crystal; case; method; remark; result
interstitial H in the near-interface region of the SiO2/GaN(1-100) system; 1.3 Å into the GaN from interface 2, bonded to 1 N at charge +1, bonded to 3 Ga at charge -1, Fermi level at the VBM of GaN, against H2 molecules; HSE06 hybrid DFT; "one site in one model; the H stays a proton, with its electrons on the stack's own atoms; not checked against measurements"; ΔE_f, charge state 0 2.02 eV
4H-silicon carbide; Ga-on-Si substitution neighboring a Ti-on-Si substitution, 4H polytype, charge 0, spin 1/2, on the hexagonal site of Si and the quasi-cubic site of Si, about Cs symmetry, nucleus: Si with 4 C at 1.88 to 1.90 Å, 1.88 Å from the atom with the most spin, mean of 2 alike; PBEsol on HSE06 geometries; "probably depends on the cell's size; rough, as it's sensitive to the k-mesh; the isotropic part lacks core polarization"; "isotropic hyperfine interaction with the ²⁹Si nucleus 7.79 MHz; A_dip(²⁹Si) (A∥ = A_iso + 2A_dip) -1.87 MHz"
the gas-phase ligand exchange TaHCl4 + SiH4 → TaH2Cl3 + SiH3Cl; -; transition-state theory with Eckart tunneling on ωB97M-V//ωB97X-D3(BJ); not checked against measurements; "log10 P_rxn (per collision, T = 100 °C, high-pressure limit) -16.6; log10 P_rxn (per collision, T = 200 °C, high-pressure limit) -14.0; log10 P_rxn (per collision, T = 300 °C, high-pressure limit) -12.3; log10 P_rxn (per collision, T = 400 °C, high-pressure limit) -11.1"
monoclinic (P21/c) HfO2 with Y on 12.5% of the cation sites and compensating vacancies on 3.12% of the O sites; clamped to the polar phase's (001) plane at +2% biaxial strain, in its own lowest orientation, one quasi-random Hf28Y4O62 cell; r2SCAN+rVV10; -; "cell volume per cation 35.07 Å³; mean biaxial stress (tension positive) 0.2 GPa"